DFT results

When Mg6SSe5 [C2/m] is calculated with PBEsol, the mean distance from the Mg site to its 6 nearest neighbours is 2.704 Å.
We ran PET-MAD-S 1.6 (machine-learned potential) on Cs4Li4STe3 [I4mm] and found that its bulk modulus is 16 GPa.
We ran PET-OMat-S (machine-learned potential) on CaZn2GaAl [C2] and found that its volume is 19.5 Å³ per atom.
When AlB3Ga2N2P4 [Cm] ((001) biaxial strain, ε = +0.75%) is calculated with HSE06, the lattice constant a is 17.54 Å, the lattice constant b is 3.321 Å, the lattice constant c is 5.784 Å, the density is 3.670 g/cm³, the mean distance to the nearest neighbour is 1.873 Å and the shortest distance from Al to its first shell of neighbours is 2.210 Å.
We ran BLYP+U on Cd5SSe4 [R3m] and found that its hole mass (harmonic mean over directions) is 0.129 m_e.
When Ag2SrGeCl6 [R3] is calculated with r2SCAN, the lowest optical phonon at the zone centre (negative if imaginary) is 34.01 cm⁻¹, the mean electronic relative permittivity is 3.650, the long-wavelength refractive index (mean over directions) is 1.911 and the birefringence (extraordinary less ordinary index) is -0.035.
When CdPb3SSeTe2 [Cm] is calculated with PBEsol, the lowest optical phonon at the zone centre (negative if imaginary) is 30.75 cm⁻¹.
When H5K2Sc [P4/mmm] is calculated with PBEsol, the lowest optical phonon at the zone centre (negative if imaginary) is -191.0 cm⁻¹, the mean electronic relative permittivity is 2.952, the long-wavelength refractive index (mean over directions) is 1.718 and the birefringence (extraordinary less ordinary index) is 0.164.
When Pb3SSeTe [P3m1] is calculated with PBEsol, the bulk modulus is 52 GPa.
When B3Mo [R-3m] ((0001) plane strained biaxially by +2.4%, remaining dimensions unchanged) is calculated with PBEsol, the lowest optical phonon at the zone centre (negative if imaginary) is 235.5 cm⁻¹.
We ran vdW-DF-cx on Mg2SeTe [I-42d] ((001) biaxial strain, ε = +1.2%) and found that its energy relative to the unstrained cell is 0.905 meV/atom and its mean in-plane stress, positive in tension is 0.410 GPa.
When Al3Fe2Mn [P4/mmm] (at a pressure of 4 GPa) is calculated with PBEsol, the lowest optical phonon at the zone centre (negative if imaginary) is 179.4 cm⁻¹.